Simulation summary

Task: estimate the optB88-vdW//rev-vdW-DF2 result for the AlH2(acac) fragment on mixed-terminated (Al/Rh) RhAl(110) (acac: acetylacetonate) (remark: the same calculation in rev-vdW-DF2 missed its lab check).
Answer: adsorption energy (negative values indicate binding) -3.07 eV and formation energy relative to Al(s), CH4(g), H2O(g) and H2(g) 0.82 eV

Q: What does transition-state theory on r2SCAN+rVV10 give for one NH3 molecule in amorphous SiC:H dielectric whose H atomic fraction is 42% (represented by Si40C44H60) (bottleneck of one cell, d(center–nearest atom) = 1.47 Å in the unperturbed host, guest–host d_min = 1.58 Å for H···H) (remark: not checked against measurements; the glass is a bond-switching model; a lower path may be missing; uncertain by an order of magnitude or more; a real film may be far more permeable)?
A: The cell-specific log10 permeability (mol/(m s Pa), dilute gas, T = 25 °C) is -48.0, the cell-specific log10 permeability (mol/(m s Pa), dilute gas, T = 200 °C) is -36.0 and the cell-specific log10 permeability (mol/(m s Pa), dilute gas, T = 400 °C) is -30.0.

Q: What does PBE0-D3(BJ) give for the gas-phase reaction PH2(SH) → PH + H2S (remark: not checked against measurements)?
A: The 298 K reaction enthalpy is 223.5 kJ/mol and the reaction entropy at 298 K and 1 bar is 135 J/(mol K).

Q: What does HSE06 on r2SCAN geometries give for an In atom (bonded to 6 O at 2.12 to 2.27 Å) in amorphous mixed oxide of indium, gallium and zinc in the atomic proportions 1:1:2 (no defects, quench #5) (remark: such values missed their lab check, which had only other elements; a learned potential made the glass; the sign means little, as η is near 1)?
A: The ¹¹⁵In quadrupolar coupling constant C_Q is -212 MHz.